Crystal, Symmetry, System, Theory, Remark, Result
rutile SnO2, P4_2/mnm, "defect pair of aluminum on the tin site and niobium on the tin site, charge +1, spin 1/2, about Cs symmetry, nucleus: Nb with 6 O at 1.89 to 2.08 Å, part of the defect, 4.69 Å from the atom with the most spin", r²SCAN on HSE06 geometries, not checked against measurements, C_Q(⁹³Nb) -62.7 MHz
monoclinic ZrO2, -, "defect pair of hafnium on the zirconium site and niobium on the zirconium site, charge -1, spin 1, about C1 symmetry, nucleus: Nb with 7 O at 2.11 to 2.28 Å, part of the defect and with the most spin", HSE06, "not checked against measurements; the sign means little, as η is near 1", C_Q(⁹³Nb) 42.2 MHz; η_Q 0.91